Computed values

When a free-standing 2.98 nm thick (100) film of ZrN (Fm-3m) (13 atomic layers, 300 K, current along [011], by projection on atomic spheres) is calculated with r2SCAN, the G_layer/G_total (ballistic, layer 1 from the top, Zr/N) is 7.2 %, the G_layer/G_total (ballistic, layer 2 from the top, Zr/N) is 8.5 %, the G_layer/G_total (ballistic, layer 3 from the top, Zr/N) is 7.4 %, the G_layer/G_total (ballistic, layer 4 from the top, Zr/N) is 7.7 %, the G_layer/G_total (ballistic, layer 5 from the top, Zr/N) is 7.7 % and the G_layer/G_total (ballistic, layer 6 from the top, Zr/N) is 7.6 %. We ran r2SCAN on a free-standing 1.82 nm thick (111) film of OsAl (Pm-3m) (21 atomic layers, both faces Al-terminated, 300 K, current along [10-1], by projection on atomic spheres) and found that its ballistic conductance projected onto layer 7 from the top (Al), normalised to the total is 0.2 %, its ballistic conductance projected onto layer 8 from the top (Os), normalised to the total is 9.0 %, its ballistic conductance projected onto layer 9 from the top (Al), normalised to the total is 0.2 %, its ballistic conductance projected onto layer 10 from the top (Os), normalised to the total is 8.9 % and its ballistic conductance projected onto layer 11 from the top (Al), normalised to the total is 0.3 %. We ran r2SCAN on a free-standing 0.68 nm thick (112) film of NbAs (I4_1md) (6 atomic layers, unlike faces with the top one Nb-terminated, with 3.2 H atoms/nm² adsorbed in an ordered layer on the top face, 300 K, current along [1-10], by projection on atomic spheres) (remark: magnetic here, unlike the bulk, perhaps spuriously; functionals differ widely on its moments; gapped, so only thermal carriers conduct and the value is very unsure) and found that its ballistic conductance projected onto layer 6 from the top (As), normalised to the total is 2.4 %. When a free-standing 0.93 nm thick (010) film of RhSi (Pnma) (6 atomic layers, 300 K, current along [100], by projection on atomic spheres) is calculated with r2SCAN, the G_layer/G_total (ballistic, layer 1 from the top, Rh/Si) is 23.7 %, the G_layer/G_total (ballistic, layer 2 from the top, Rh/Si) is 15.1 % and the G_layer/G_total (ballistic, layer 3 from the top, Rh/Si) is 11.3 %. We ran r2SCAN on a free-standing 1.26 nm diameter [111] nanowire of TiN (Fm-3m) (96 atoms per repeat, as Ti48N48, 300 K, current along the wire, by projection on atomic spheres) (remark: magnetic here, unlike the bulk, perhaps spuriously) and found that its fraction of the ballistic conductance carried by undercoordinated atoms is 57.0 %. When a free-standing 2.9 nm thick (10-11) film of Ti (P6_3/mmc) (26 atomic layers, both faces Ti-terminated and cut 0.37 Å above the next layer, 300 K, current along [1-210], by projection on atomic spheres) is calculated with r2SCAN (remark: magnetic here, unlike the bulk, perhaps spuriously; functionals differ widely on its moments), the G_layer/G_total (ballistic, layer 1 from the top) is 3.2 %, the G_layer/G_total (ballistic, layer 2 from the top) is 4.1 %, the G_layer/G_total (ballistic, layer 3 from the top) is 3.0 %, the G_layer/G_total (ballistic, layer 4 from the top) is 3.1 %, the G_layer/G_total (ballistic, layer 5 from the top) is 3.8 % and the G_layer/G_total (ballistic, layer 6 from the top) is 3.9 %. We ran r2SCAN on a free-standing 1.43 nm thick (11-20) film of Cu2Al3 (P-3m1) (7 atomic layers, 300 K, current along [0001], by projection on atomic spheres) and found that its G_layer/G_total (ballistic, layer 1 from the top, Al/Cu) is 13.5 %, its G_layer/G_total (ballistic, layer 2 from the top, Al/Cu) is 13.0 %, its G_layer/G_total (ballistic, layer 3 from the top, Al/Cu) is 15.6 % and its G_layer/G_total (ballistic, layer 4 from the top, Al/Cu) is 15.8 %. We ran r2SCAN on a free-standing 1.17 nm thick (001) film of TaAs (I41md) (8 atomic layers, unlike faces with the top one Ta-terminated, with 8.4 O atoms/nm² adsorbed in an ordered layer on the top face, 300 K, current along the less conductive in-plane <100> axis, by projection on atomic spheres) and found that its ballistic conductance projected onto layer 6 from the top (As), normalised to the total is 2.1 %, its ballistic conductance projected onto layer 7 from the top (Ta), normalised to the total is 10.0 % and its ballistic conductance projected onto layer 8 from the top (As), normalised to the total is 12.5 %. We ran r2SCAN on a free-standing 1.38 nm thick (010) film of PdSi (Pnma) (8 atomic layers, 300 K, current along [100], by projection on atomic spheres) and found that its G_layer/G_total (ballistic, layer 1 from the top, Pd/Si) is 16.2 %, its G_layer/G_total (ballistic, layer 2 from the top, Pd/Si) is 12.1 %, its G_layer/G_total (ballistic, layer 3 from the top, Pd/Si) is 10.9 % and its G_layer/G_total (ballistic, layer 4 from the top, Pd/Si) is 10.8 %. We ran r2SCAN on a free-standing 0.47 nm thick (01-11) film of Ta2N (P-3m1) (6 atomic layers, both faces Ta-terminated and cut 0.18 Å above the next N layer, 300 K, current along [2-1-10], by projection on atomic spheres) and found that its ballistic conductance projected onto layer 1 from the top (Ta), normalised to the total is 26.3 %, its ballistic conductance projected onto layer 2 from the top (N), normalised to the total is 2.7 % and its ballistic conductance projected onto layer 3 from the top (Ta), normalised to the total is 21.0 %. We ran PBEsol on a free-standing 0.61 nm diameter [110] nanowire of Ni (Fm-3m) (7 atoms per repeat, 300 K, current along the wire, by projection on atomic spheres) and found that its fraction of the ballistic conductance carried by undercoordinated atoms is 88.0 %. We ran r2SCAN on a free-standing 0.76 nm thick (111) film of CoSi (P2_13) (12 atomic layers, unlike faces with the top one Co-terminated and cut 0.71 Å above the next Si layer, with 3 O atoms/nm² adsorbed in an ordered layer on the top face, 300 K, current along [10-1], by projection on atomic spheres) (remark: magnetic here, unlike the bulk, perhaps spuriously; functionals differ widely on its moments; very sensitive to the Fermi level) and found that its ballistic conductance projected onto layer 12 from the top (Si), normalised to the total is 3.2 %. When a free-standing 0.63 nm thick (110) film of RuAl (Pm-3m) (3 atomic layers, with 7.9 F atoms/nm² adsorbed in an ordered layer on the top face, 300 K, current along [001], by projection on atomic spheres) is calculated with r2SCAN, the relative contribution of adsorbed fluorine to the ballistic conductance is 0.9 %. We ran r2SCAN on a free-standing 1.18 nm thick (100) film of Mo3Al (Pm-3n) (9 atomic layers, both faces Al/Mo-terminated, 300 K, current along the less conductive in-plane <100> axis, by projection on atomic spheres) and found that its G_layer/G_total (ballistic, layer 1 from the top, Al/Mo) is 19.6 %, its ballistic conductance projected onto layer 2 from the top (Mo), normalised to the total is 9.8 %, its G_layer/G_total (ballistic, layer 3 from the top, Al/Mo) is 10.9 %, its ballistic conductance projected onto layer 4 from the top (Mo), normalised to the total is 5.4 % and its G_layer/G_total (ballistic, layer 5 from the top, Al/Mo) is 8.7 %. We ran r2SCAN on a free-standing 1.16 nm thick (0001) film of Al3Ir (P6_3/mmc) (9 atomic layers, both faces Al-terminated and cut 1.32 Å above the next Al/Ir layer, 300 K, current along [11-20], by projection on atomic spheres) (remark: magnetic here, unlike the bulk, perhaps spuriously) and found that its ballistic conductance projected onto layer 1 from the top (Al), normalised to the total is 7.6 %, its G_layer/G_total (ballistic, layer 2 from the top, Al/Ir) is 30.6 %, its ballistic conductance projected onto layer 3 from the top (Al), normalised to the total is 2.4 %, its ballistic conductance projected onto layer 4 from the top (Al), normalised to the total is 1.5 % and its G_layer/G_total (ballistic, layer 5 from the top, Al/Ir) is 16.0 %. When a free-standing 1.18 nm thick (111) film of Mo (Im-3m) (13 atomic layers, with 5.8 Cl atoms/nm² adsorbed in an ordered layer on the top face, 300 K, current along [10-1], by projection on atomic spheres) is calculated with r2SCAN, the G_layer/G_total (ballistic, layer 6 from the top) is 6.3 %, the G_layer/G_total (ballistic, layer 7 from the top) is 7.5 %, the G_layer/G_total (ballistic, layer 8 from the top) is 6.8 %, the G_layer/G_total (ballistic, layer 9 from the top) is 6.4 %, the G_layer/G_total (ballistic, layer 10 from the top) is 7.8 % and the G_layer/G_total (ballistic, layer 11 from the top) is 10.4 %. We ran r2SCAN on a free-standing 2.99 nm thick (0001) film of Ru (P6_3/mmc) (14 atomic layers, with 7.9 H atoms/nm² adsorbed in an ordered layer on the top face, 300 K, current along [11-20], by projection on atomic spheres) and found that its G_layer/G_total (ballistic, layer 12 from the top) is 6.8 %, its G_layer/G_total (ballistic, layer 13 from the top) is 6.4 % and its G_layer/G_total (ballistic, layer 14 from the top) is 9.5 %.